Computed values

compound, symmetry, case, theory, remark, result
HCl adsorbed on Si-terminated TaSi2(10-12) precovered with 5.2 Cl per nm², -, 1.53 nm² cell, rev-vdW-DF2, -, intramolecular Cl–H bond length of the adsorbed species 1.31 angstrom
ordered In₀.₂₅Al₀.₇₅As, "P-43m, cubic", "substitutional Ir on the Al site (IrAl), an ordered alloy, with the pure elements as reservoirs", HSE06, a hybrid suits this metal reservoir poorly; not checked against measurements, midgap formation energy 2.73 eV; defect charge state q (EF at midgap) 0.00 e; defect formation energy of the +2 charge state for EF at the valence band edge 1.96 eV; defect formation energy of the +1 charge state for EF at the valence band edge 2.08 eV; defect formation energy of the 0 charge state for EF at the valence band edge 2.73 eV; defect formation energy of the -1 charge state for EF at the valence band edge 4.15 eV